Computed values

Task: estimate the PET-OMat-S (machine-learned potential) result for Hf3Co6B3Si2Ge [Fmm2].
Answer: volume per atom 11.9 Å³/atom

Q: What does r2SCAN+D3(BJ) give for the neutral V_Zn defect (6-fold site) in MgCu6Zn6 [P6/mmm] (39 atoms/cell)?
A: The D(E) averaged from about 0.4 eV below to about 0.4 eV above E_F is 0.281 states/eV per atom.

Q: What does r2SCAN+D3(BJ) give for the neutral Va_N defect in V3GaN [Cmcm] (relative to the pure elements, supercell of 30 atoms)?
A: The defect formation enthalpy ΔH_f is 3.58 eV.

Q: What does GGA-PBEsol give for a Cr2TeO6(001) slab [P4_2/mnm] (slab thickness = 9.1 Å)?
A: The magnetic moment per atom is 0.44 μB per atom.

Q: What does HSE06 give for the neutral Lu_i defect in LuF3 [Pm-3m] (32-atom cell, Lu-rich growth conditions)?
A: The defect formation enthalpy ΔH_f is 4.45 eV.

Task: estimate the HSE06 result for a Ta9Nb2(100) slab [C2/m] (slab thickness = 7.7 Å).
Answer: calculated electronic band gap 0.00 eV

Task: estimate the AM05 result for an Y3C2(11-20) slab [R-3m] (slab thickness = 7.2 Å) (remark: doubtful: it includes the strain energy of another functional's geometry).
Answer: surface formation energy 1.48 J m-2

Task: estimate the HSE06 result for a (010)-cut slab of PtCoGe (ca. 9 Å thick, in the ordered crystal's own setting).
Answer: calculated electronic band gap 0.00 eV

Task: estimate the rMS-RPBEl result for La2MnReIn10 [I4/mmm].
Answer: magnetic moment per atom 0.23 μB per atom

Task: estimate the HSE06 result for a neutral Bi-on-Pd antisite (site 2 of 5) in ZrPd14Bi [P4/mmm] (32-atom cell, from the pure elements) (remark: doubtful: it includes the strain energy of another functional's geometry).
Answer: defect formation enthalpy ΔH_f -1.51 eV

Task: estimate the PET-OMat-S (machine-learned potential) result for the Zn_Mo defect in beta-MoB2 [R-3m] (1 of 8 replaced).
Answer: substitution energy 3.16 eV

Q: What does r²SCAN give for the Hf_W defect in scheelite SrWO4 (25% Hf substitution) (remark: doubtful: the cells may differ in a second way, such as a distortion that only some of them made, so their differences needn't come from the stated change)?
A: The calculated largest E_g near the Fermi energy is 3.384 eV and the calculated gap between the highest occupied and lowest unoccupied levels is 0.579 eV.

Task: estimate the GGA-PBEsol result for the Se_I defect (next to 2 Ca and 1 Sr) in a sheet of Sr2CaI6 (1 of 18 replaced).
Answer: conduction band minimum below the vacuum level 5.35 eV

Q: What does HSE06 give for the In_Pt defect (next to 6 Se) in a sheet of ordered PtS0.5Se1.5 (1 of 12 replaced) (remark: doubtful: the moment doesn't fit the electron count, so bands are partly filled on this k-mesh)?
A: The calculated largest E_g near the Fermi energy is 1.630 eV, the calculated gap between the highest occupied and lowest unoccupied levels is 0.000 eV, the total spin moment m_s of the cell is 0.500 μB and the largest on-site spin moment is 0.057 μB.

Q: What does HSE06 give for ordered In0.6Ga0.4P0.2Sb0.8 [Imm2] (remark: doubtful)?
A: The calculated electronic band gap is 0.24 eV.

Task: estimate the LDA result for ScMoCr4 [F-43m].
Answer: D(E) averaged from about 0.4 eV below to about 0.4 eV above E_F 0.788 states/eV per atom

Task: estimate the LDA result for a V2W(10-10) slab [P-3m1] (slab thickness = 11.0 Å).
Answer: E_vac − E_F 4.15 eV

Task: estimate the GGA-PBEsol result for a neutral Ga vacancy (site 3 of 5) in InGa5As3Sb3 [Pmm2] (24-atom cell).
Answer: average nearest-neighbor outward relaxation at the defect site -0.439 angstrom and greatest distance moved by any host atom 0.498 angstrom

Q: What does PET-OMAD-S (machine-learned potential) give for AlPtPd2 [C2/m]?
A: The volume per atom is 14.3 Å³/atom.

Q: What does PBEsol+SOC give for a RuCo2Al(110) slab [Fm-3m] (slab thickness = 4.1 Å)?
A: The magnetic moment per atom is 0.70 μB per atom.

Task: estimate the r2SCAN+rVV10 result for a barite-type TlO4Cl(001) slab (slab thickness = 11.2 Å).
Answer: conduction band minimum below the vacuum level 2.19 eV

Task: estimate the r2SCAN+D3(BJ) result for ordered PtS0.25SeTe0.75 [Pm].
Answer: D(E) averaged from about 0.4 eV below to about 0.4 eV above E_F 0.302 states/eV per atom

Task: estimate the LDA result for the In_Al defect in YCuAl [P31m] (1 of 9 replaced).
Answer: D(E) averaged from about 0.4 eV below to about 0.4 eV above E_F 0.601 states/eV per atom

Q: What does TM give for the Nb_Co defect in Co3Si [P6_3/mmc] (1 of 18 replaced)?
A: The D(E) averaged from about 0.4 eV below to about 0.4 eV above E_F is 1.092 states/eV per atom.

Task: estimate the rev-vdW-DF2 result for the neutral La_Ir defect (site 3 of 3) in La2Ir4RhGe3 [P-4m2] (30 atoms/cell).
Answer: D(E) averaged from about 0.4 eV below to about 0.4 eV above E_F 0.586 states/eV per atom

Task: estimate the HSEsol+SOC result for a MgCd2S3(100) slab [Cmc2_1] (slab thickness = 6.1 Å).
Answer: conduction band minimum below the vacuum level 3.51 eV

Task: estimate the r2SCAN+rVV10+SOC result for a Ca2In3(100) slab [Fdd2] (slab thickness = 10.8 Å).
Answer: E_vac − E_F 3.42 eV

Q: What does optB88-vdW give for F substituting for N (site 4 of 4) in HfZr7N8 [C2/m] (1 in 24)?
A: The D(E) averaged from about 0.4 eV below to about 0.4 eV above E_F is 0.336 states/eV per atom.

Q: What does r²SCAN give for a GdTaO4(010) slab [P2/c] (slab thickness = 5.5 Å)?
A: The magnetic moment per atom is 1.17 μB per atom.

Q: What does HSEsol give for an Au6Ag5In(001) slab [Immm] (slab thickness = 18.2 Å)?
A: The E_vac − E_F is 4.58 eV.

Task: estimate the r²SCAN result for ZrNbFe4 [F-43m].
Answer: D(E) averaged from about 0.4 eV below to about 0.4 eV above E_F 0.886 states/eV per atom, DOS spin polarization near E_F 9.16 % and largest on-site spin moment 2.234 μB

Q: What does r2SCANh give for SrRuIrO6 [P312] (remark: doubtful)?
A: The calculated largest E_g near the Fermi energy is 1.188 eV, the calculated gap between the highest occupied and lowest unoccupied levels is 1.188 eV and the largest on-site spin moment is 1.909 μB.